{"compound": "phenacite-type Ge3N4", "system": "point defect V_Ge^0, supercell of 28 atoms", "method": "PBEsol", "cell spin magnetic moment [Bohr magnetons]": 4, "highest spin magnetic moment among all atomic sites [Bohr magnetons]": 0.733}
{"compound": "PbSeSn2Te2(11-20) surface", "space_group": "P3m1, trigonal", "system": "t_film = 8.8 Å", "method": "HSE06@PBE", "conduction band minimum below the vacuum level [eV]": 3.75}
{"compound": "Au", "system": "(111)-oriented film, ~12 Å thick, outermost Au replaced by Ag", "method": "LDA", "calculated band gap [eV]": 0.00}
{"compound": "Pb2SeS", "space_group": "P4/mmm", "method": "r²SCAN", "K0 [GPa]": 56}
{"compound": "AgAu3As4O12", "space_group": "C2", "method": "PBE+D3", "remark": "doubtful: it includes the strain energy of another functional's geometry", "ΔH_mix relative to AgAsO3 (C2/c) and AuAsO3 (C2/c) [meV per atom]": 18.21}
{"compound": "FeMnNi2(1 1 0) surface", "space_group": "P4/mmm, tetragonal", "system": "t_film = 5.6 Å", "method": "MEAM (force field)", "surface energy σ [J/m^2]": 1.94}
{"compound": "Mg2O4Si", "space_group": "I41/amd, tetragonal", "system": "point defect Ga_Si, site fraction 1/4", "method": "PBE", "calculated widest band gap in the vicinity of the Fermi level [eV]": 4.467, "calculated HOMO-LUMO gap [eV]": 0.000, "measured": "undoped Mg2O4Si (forsterite, Pnma): band gap = 8.8 eV"}
{"compound": "AlAs3In2(1 0 0) surface", "space_group": "I-4m2, tetragonal", "system": "t_film = 10.5 Å", "method": "HSE06@PBE", "calculated lowest direct band-gap energy E_dir [eV]": 1.482}
{"compound": "S2Sn", "system": "point defect Br_S in a sheet, site fraction 1/24", "method": "PBEsol+D3", "calculated widest band gap in the vicinity of the Fermi level [eV]": 1.389, "calculated HOMO-LUMO gap [eV]": 0.000}
{"compound": "Mo2NbS8W", "space_group": "P3m1, trigonal", "system": "point defect V_S^0 (site 6 of 8), 36-atom cell, μi = μi(pure element)", "method": "rev-vdW-DF2", "remark": "doubtful: it includes the strain energy of another functional's geometry", "energy of formation [eV]": 3.38}
{"compound": "MgO3Sn2(0 1 0) surface", "space_group": "P21/m, monoclinic", "system": "t_film = 6.0 Å", "method": "HSE06@PBE", "conduction band minimum below the vacuum level [eV]": 2.86}
{"compound": "PbSnTe2(1 1 0) surface", "space_group": "P4/mmm, tetragonal", "system": "t_film = 12.7 Å", "method": "r²SCAN", "conduction band minimum below the vacuum level [eV]": 3.48}